formula  symmetry  case  method  result
Ge3C  P-6m2  -  MACE-MPA-0 (machine-learned potential)  energy of formation 0.51 eV per atom
Nb2WMoO8  Pmmm  arsenic substitutional on oxygen (As_O) (next to 1 Nb and 2 W), 12.5% As doping  revPBE  density of states within about 0.4 eV of the Fermi level 0.508 states/eV per atom
CdZn3O4  Amm2  -  MACE-MPA-0 (machine-learned potential)  volume 14.2 Å³ per atom
Cu6AlSn  Pmm2  -  LDA  density of states within about 0.4 eV of the Fermi level 0.289 states/eV per atom; highest zone-centre vibration of the computed cell 327.2 cm⁻¹